formula, space group, system, method, remark, result
elemental silicon, Fd-3m, "C_i at the core of the undissociated 60° dislocation, Burgers vector 1/2⟨110⟩, line along ⟨110⟩, glide plane (111), core structure: glide set, with a 5/7 ring and its core atoms paired along the line, one defect per 15.4 Å of line", DFT-r2SCAN, not checked against measurements, "+1/0 charge-state transition energy in the bulk crystal, away from the dislocation, referenced to the bulk valence band edge 0.12 eV; 0/-1 charge-state transition energy in the bulk crystal, away from the dislocation, referenced to the bulk valence band edge 0.69 eV"
isolated slab with 8 metal-atom layers built from bulk P21/c ZrO2 in the (-101) orientation, -, "3 O per face in a 35 Å² surface unit cell, each replaced with 2 F", one-shot HSE06 on r²SCAN+rVV10 orbitals and geometries, not checked against measurements; the k-mesh can miss a band edge, "IP (average of both sides) 9.18 eV; depth of the conduction band minimum below the vacuum level, averaged over both faces 3.69 eV; calculated electronic band gap (counting any surface states) 5.49 eV"
amorphous InGaZnO4 (cooled at 270 K/ps), -, "O atom (bonded to 2 In and 1 Ga; to 3 In and 1 Ga without the defect; 3.61 Å from the defect) at interstitial H (charge -1; as a hydroxyl; nearest metals Ga at 2.5 Å, In at 2.7 Å, Zn at 3.0 Å, In at 3.4 Å and In at 3.5 Å)", DFT-r2SCAN, "not checked against measurements; a learned potential made the glass; it may ionize in a larger cell; metals trap two of the electrons, and in HSE06 such forms are almost never as stable as charge +1; without the cell's charged background, about 0.2 eV higher per unit of positive charge; with the core hole its sign may differ", O 1s XPS binding energy shift (initial-state approximation) referenced to the mean of all O sites in the defect-free film -0.33 eV; initial-state O 1s core-level binding energy shift relative to the same atom in the defect-free structure -0.14 eV
the first transition state in the aqueous cleavage of the Sn-O bond of Sn(OH)3-OSn(OH)2CH3 (a cluster model of a tin-oxo resist) by HF2⁻, -, "3 further explicit waters, etchant at 1 mol/L, a path on which the metal first binds the new group; at this point: Sn-F forms and H transfer", ωB97M-V/SMD//B3LYP-D4, -, Sn–O(leaving group) Wiberg bond index 0.34; IAO partial charge of the central Sn 1.93 e; IAO partial charge of the leaving oxygen atom -0.86 e; Sn-F WBO (bond being formed) 0.06
amorphous In-Ga-Zn-O (In:Ga:Zn = 10:1:1), -, "In atom (bonded to 4 O and 1 H; to 5 O without the defect; 2.08 Å from the defect) at an O vacancy holding one H (charge -1; as H on metal; the missing O was bonded to 3 In; nearest metals In at 2.1 Å, In at 2.1 Å, In at 3.1 Å, In at 3.6 Å and Ga at 3.7 Å)", LAK on r²SCAN geometries, "such values missed their lab check, which had only other elements; a learned potential made the glass; it may ionize in a larger cell; metals trap two of the electrons, and in HSE06 such forms are almost never as stable as charge +1; includes a lasting rearrangement of the glass", C_Q (e²qQ/h) of ¹¹⁵In -251 MHz
"p(2×1)-O/Mo(110) (0.5 ML, threefold hollow)", -, "C atom (bonded to 3 C) of intact adsorbed benzaldehyde, adsorbed at a surface density of 0.89 × 10¹⁴ per cm²", r²SCAN+rVV10, -, minimum bond distance r_min(C–C) 1.40 Å; maximum C–C bond length 1.48 Å; z coordinate relative to the highest non-hydrogen atom of the slab without adsorbate 1.7 Å
splitting of surface-bound Mo(NH2)Br4 into surface-bound Mo(NH2)Br3 and one bromine adatom on the (001) face of beta-Mo2N terminated by molybdenum and nitrogen, -, -, RPBE//rev-vdW-DF2, this method puts whole depositions too far uphill, reaction energy with each species adsorbed separately -0.66 eV
polar orthorhombic (Pca21) ZrO2 with Y on 6.25% of the cation sites and compensating vacancies on 1.56% of the O sites, -, "(001) film at 0% biaxial strain, one quasi-random Zr30Y2O63 cell", r²SCAN+rVV10, -, "mean Y charge state from Bader partitioning, positive for electron loss 2.24 e; mean Zr charge state from Bader partitioning, positive for electron loss 2.69 e; mean O charge state from Bader partitioning, positive for electron loss -1.35 e"